Calculated properties

amorphous phase of In-Ga-Zn-O with 5:1:3 cation stoichiometry, O atom (bonded to 2 In and 1 Ga; 3.95 Å from the defect) at an O vacancy with one H 2.5 Å away (charge -1; as H on metal; the missing O was bonded to 3 In and 1 Zn; the metals nearest to the vacant site are In at 1.6 Å, In at 1.8 Å, Zn at 2.7 Å, In at 2.7 Å and In at 3.3 Å)
functional: LAK on r2SCAN geometries
remark: such values missed their lab check; a learned potential made the glass; metals trap two of the electrons, and in HSE06 such forms are almost never as stable as charge +1
nuclear quadrupole coupling constant C_Q of ¹⁷O: 5.40 MHz

Ta (space group Im-3m), S_i migration, p(H2S) = p(H2) = 1 bar, assuming a dilute solution and no compound formation
functional: PBEsol + harmonic transition-state theory on rescaled r2SCAN geometries and vibrations
remark: not checked against measurements
log10 P (permeability in atoms/m/s, T = 100 °C): 3.6
log10 P (permeability in atoms/m/s, T = 400 °C): 10.7
log10 P (permeability in atoms/m/s, T = 800 °C): 14.1

aqueous cleavage of the Si-O bond of Si(CH=CH2)(CH3)2-OSiH3 (a cluster model of a silylated oxide or low-k film) by water, +3 explicit H2O, pure H2O, direct, no adduct
functional: PBE0-D3(BJ)/SMD//B3LYP-D4
remark: this method missed its lab check
largest free energy barrier at 25 °C measured from the reactants or any preceding minimum: 134.8 kJ/mol
common logarithm of the transition-state theory (TST) rate per bond per second in pure water at 25 °C: -10.8

Hf0.5Zr0.5O2, tetragonal, S.G. P42/nmc, in-plane lattice fixed to the polar phase's (011) plane at -2% biaxial strain, most stable orientation of this phase, one Hf16Zr16O64 special quasirandom structure
functional: DFT-LDA
remark: the same calculation in r2SCAN+rVV10 missed its lab check
ΔE relative to the polar Pca2_1 film: 21.9 meV per formula unit

chd adsorbed on Ir(111) precovered with 6.8 Cl per nm², 1.03 nm² cell, chd: 1,3-cyclohexadiene
functional: rev-vdW-DF2
shortest C-Ir distance (adsorbate C, surface Ir): 2.14 Å
largest C-C bond length inside the adsorbate: 1.53 Å

α-cristobalite SiO2(101) with a single-silanol surface concentration of 4.9 × 10¹⁴ cm⁻², reaction O-SiH2(NHtBu)* + iPrOH → O-SiH2(OiPr)* + tBuNH2 (co-reactant's ligand exchange; following O-H* + SiH2(NHtBu)2 → O-SiH2(NHtBu)* + tBuNH2; the grafted Si is bonded to one O of the surface), 1.63 nm² supercell
functional: HSE06-D3(BJ)//r2SCAN+rVV10
remark: r2SCAN+rVV10 missed its lab check on barriers; a higher saddle may lie on the way
E(TS) − E(adsorbed reactants): 0.82 eV
energy of the activated complex with the isolated reactants taken as zero: -0.07 eV

α-quartz GeO2 (space group P3_121), Al substituting for Ge adjacent to Al substituting for Ge, charge -1, spin 1/2, about C1 symmetry, nucleus: Al with 4 O at 1.72 to 1.83 Å, part of the defect, 1.83 Å from the atom with the most spin, mean of 2 alike
functional: PBEsol on HSE06 geometries
²⁷Al quadrupolar coupling constant: 8.28 MHz
Voronoi spin population of the atom: -0.007 electrons

Ti (space group P63/mmc), free-standing 0.51 nm thick (10-10) film, 4 atomic layers, both faces Ti-terminated and cut 0.85 Å above the next layer
functional: PBEsol on rescaled r2SCAN geometries
remark: a lower magnetic state may have been missed; functionals differ widely on its moments
largest local magnetic moment on any atom: 0.34 μ_B
algebraically smallest magnetic moment on any atom (largest moment defined as positive): -0.01 μ_B
net total of the atom-resolved magnetic moments (4-atom cell): 0.66 μ_B